Computed values

At the r2SCAN level, Ti5MnFe6 (Immm) shows an E_form of -0.14 eV atom⁻¹. According to r2SCAN+rVV10, AgMnTe2 (P21/m) has an E_form of -0.28 eV atom⁻¹. At the r2SCAN level, Mg4Rh3Ag (I4/mmm) shows an E_form of -0.45 eV atom⁻¹. At the r2SCAN level, Gd2Ge2O7 (gadolinium pyrogermanate) (P1) shows an E_form of -2.77 eV atom⁻¹. According to r2SCAN+rVV10, Li2LaPaTe4 (P2/m) has an E_form of -1.29 eV atom⁻¹. At the r2SCAN+rVV10 level, CsCoUS3 (Cmcm) shows an E_form of -1.46 eV atom⁻¹. According to r2SCAN, MgIr4Zn2Ge (P4/mmm) has an E_form of -0.33 eV atom⁻¹. At the r2SCAN level, CsBeF3 (Pnma) shows an E_form of -3.38 eV atom⁻¹.